At the MACE-MPA-0 (machine-learned potential) level, Y2HfTiO7 (space group Cm) shows a volume of 13.0 Å³/atom. According to PET-MAD-S 1.6 (machine-learned potential), CdBe4S5 (space group R3m) has a volume of 16.3 Å³/atom. According to RPBE+D3, LiNa2H6 (space group P-62m) has a computed band gap of 0.00 eV. At the GGA-PBEsol level, RuGa (space group Pnma) (in the AuGa lattice) shows a density of states within about 0.2 eV of the Fermi level of 1.349 states/eV per atom.